{"compound": "AgCuS (silver copper sulfide)", "space_group": "Cmcm, no. 63", "system": "(010)-oriented surface, 13.4 Å film", "method": "DFT-LDA", "γ_surf [J/m2]": 0.58}
{"compound": "AuCoAs₂", "space_group": "P3̄m1, no. 164", "system": "(112̄0)-oriented surface, 5.8 Å film", "method": "GGA-PBE", "γ_surf [J/m2]": 0.77}
{"compound": "PdNi", "space_group": "R3̄m, no. 166", "system": "(112̄0)-oriented surface, 9.3 Å film", "method": "EAM (force field)", "γ_surf [J/m2]": 1.76}
{"compound": "Al₆P₃Sb₂As", "space_group": "C2, no. 5", "system": "(100)-oriented surface, 12.3 Å film", "method": "GGA-PBEsol", "remark": "doubtful: it includes the strain energy of another functional's geometry", "γ_surf [J/m2]": 0.74}
{"compound": "InAl2Sb3", "space_group": "Imm2", "system": "(100) surface, 8.9 Å film", "method": "r²SCAN", "γ_surf [J/m2]": 0.56}
{"compound": "ordered Rb₀.₅K₀.₅Br₀.₅I₀.₅", "space_group": "P4/mmm, no. 123", "system": "(110)-oriented surface, 3.5 Å film", "method": "PBE+D3(BJ)", "γ_surf [J/m2]": 0.18}
{"compound": "ordered Mg₀.₅Cd₀.₂₅Zn₀.₂₅O", "space_group": "P3m1, no. 156", "system": "(112̄0)-oriented surface, 8.3 Å film", "method": "PBE+D3", "remark": "doubtful: it includes the strain energy of another functional's geometry", "γ_surf [J/m2]": 1.40}
{"compound": "HgAs₂O₆", "space_group": "P3̄1m, no. 162", "system": "(112̄0)-oriented surface, 9.9 Å film", "method": "GGA-PBE", "γ_surf [J/m2]": 0.41}
{"compound": "K₂MnF₄ (potassium tetrafluoromanganate(II))", "space_group": "I4/mmm, no. 139", "system": "(001)-oriented surface, 13.1 Å film", "method": "DFT-LDA", "remark": "doubtful: it includes the strain energy of another functional's geometry", "γ_surf [J/m2]": 0.33}
{"compound": "L12 Au₃Cu", "system": "(111)-oriented surface, 11.5 Å film", "method": "WC", "remark": "doubtful: it includes the strain energy of another functional's geometry", "γ_surf [J/m2]": 1.11}
{"compound": "rock-salt thallium(I) iodide", "system": "(110)-oriented surface, 15.1 Å film", "method": "DFT-LDA", "remark": "doubtful: it includes the strain energy of another functional's geometry", "γ_surf [J/m2]": 0.21}
{"compound": "Al3PAs2", "space_group": "I-4m2", "system": "(100) surface, 7.9 Å film", "method": "SevenNet-0 (machine-learned potential)", "γ_surf [J/m2]": 0.65}